Calculated properties

## SnGa2Au2(0001) surface (P63/mmc, #194), outermost layer Ga, subsurface Au
DFT (r2SCAN) results
WF: 4.22 eV

## AgZn3InS5 (P1), N on S's site, site 1a at 0.86 0.13 0.4
hybrid DFT (HSE06) results
remark: further charges may be stable
ε(+/-) − Ev: 0.25 eV
Ec − ε(+/-): 2.16 eV

## MoZnBa2O6 (Fm-3m, #225), H interstitial defect
hybrid DFT (HSE06) results
remark: further charges may be stable
ε(+/0) − Ev: 3.21 eV
donor ionization energy (+/0): 0.41 eV

## hexagonal strontium aluminate (P63, #173), Cr substitutional on Al, Wyckoff position 6c at (0.02, 0.34, 0.31), growth conditions giving the defect its lowest formation energy
r2SCAN with HSE06 band edges results
defect formation energy at mid-gap: 1.10 eV

## Ba3Si2As4 (C2/c), interstitial H
hybrid DFT (HSE06) results
ε(+/-) − Ev: 0.86 eV
Ec − ε(+/-): 0.46 eV

## h-BN (P63/mmc), N vacancy
r2SCAN+rVV10 with HSE06 band edges results
zero-phonon energy for hole capture at a centre of charge 0: 3.21 eV
Franck-Condon shift dFC for capture of a hole by a center of charge 0: 0.79 eV
mean phonon energy Eph for capture of a hole by the 0 charge state: 101 meV
lower bound to the Huang-Rhys S factor for hole capture at a centre in charge state 0: 7.9
classical barrier for nonradiative hole capture in charge state 0: 1.85 eV
luminescence peak if a centre of charge 0 captures a hole radiatively: 2.42 eV

## silicon carbide (SiC), interstitial Au diffusion, 4H, -1 charge state
hybrid DFT (HSE06) results
remark: this method missed its lab check
Em in the (0 0 1) plane: 1.68 eV

## columbite-type nickel metavanadate(110) surface (Pbcn, #60), outermost layer O, subsurface O and NiV, from the bulk band edges
r2SCAN+U results
E_vac − E_VBM: 8.30 eV

## C-type yttrium oxide(201) surface, outermost layer O, subsurface Y, YO2, 2 O and O
DFT (r2SCAN) results
surface energy σ: 1.91 J m-2
lab value: Y2O3 (cubic, Ia-3): mean surface energy 1.66 J/m² (surface enthalpy)

## ZrNi2Sb(10-12) surface (P63/mmc, #194), outermost layer Ni, subsurface NiZr
DFT (r2SCAN) results
direction-averaged surface stress (tensile positive): 2.5 N/m

## ThBaBr6 (Pmma, #51), K substitutional on Ba
r2SCAN+rVV10 with HSE06 band edges results
remark: further charges may be stable
number of singly occupied orbitals in the 0 charge state: 1
number of singly occupied orbitals in the -1 charge state: 0.00

## Al8Mn4Ho (I4/mmm, #139), dilute Si solute
DFT (r2SCAN) results
remark: it replaces Al; with a chemical potential of -0.23 eV for the replaced atom
heat of solution with respect to the pure elemental solute: -0.17 eV

## C15H10CdO6 (P2/c, #13), F substitutional on O, Wyckoff position 2e at (0, 0.51, 0.25), chemical potentials fixed by the host's decomposition products
r2SCAN+rVV10 with HSE06 band edges results
remark: further charges may be stable
energy of formation for net charge +1 with the electron chemical potential at the VBM: -0.65 eV

## beryllium sulfide (BeS) (R3m, #160), Be self-interstitial
r2SCAN with HSE06 band edges results
remark: further charges may be stable
ε(2+/+) − Ev: 3.15 eV
Ec − ε(2+/+): 0.95 eV
ε(+/0) − Ev: 3.45 eV
donor ionization energy (+/0): 0.65 eV

## Cu9Mg2Y (P63/mmc, #194), dilute Se solute
DFT (r2SCAN) results
remark: it replaces Cu; with a chemical potential of -0.1 eV for the replaced atom
heat of solution with respect to the pure elemental solute: -0.97 eV

## ordered BeSe0.5S0.5 (I-42d, #122), N substitutional on S, growth conditions giving the lowest defect formation energy
r2SCAN with HSE06 band edges results
remark: further charges may be stable
defect formation energy at mid-gap: 0.87 eV